Calculated properties

Formula, Symmetry, Method, Remark, E_f [eV/atom]
Sn3Si3C4Ge2, #8, DFT-PBEsol, -, 0.52
NaNbTe2, P-6m2, DFT (r2SCAN), -, -0.75
Li2CdSiS4, I-42m, DFT (LDA), doubtful: it includes the strain energy of another functional's geometry, -1.07
SnY4SiS2, #119, DFT-PBEsol, -, -1.44
BaAu2Ge, P63/mmc, DFT (r2SCAN), -, -0.51
Sn2CoMn3V2, #160, hybrid DFT (HSE06), -, 0.54
Ni2Pd9Se, #123, DFT-PBEsol, -, 0.02
MoTa3C4, #139, RPA@r²SCAN, -, -0.52